Computed values

* clean W(110) surface, tricarbonyl(cycloheptatriene)molybdenum adsorbed on a full inhibitor layer of bis(dimethylamino)dimethylsilane (bound by SiMe2(NMe2)2 → SiC4H12N* + C2H6N*; 1.3 per nm²), less one molecule per cell,, A = 1.48 nm² per cell: r2SCAN+rVV10 (remark: the adsorbed molecule has taken so much charge that it has all but reacted) minimum interatomic distance between Mo of the adsorbed molecule and W of the substrate surface 2.60 Å, minimum interatomic distance between C of the adsorbed molecule and W of the substrate surface 2.07 Å, z(Mo, precursor) − z(top heavy atom, undisturbed layer) -1.4 Å, net charge of the adsorbed molecule by Bader charge analysis -3.29 e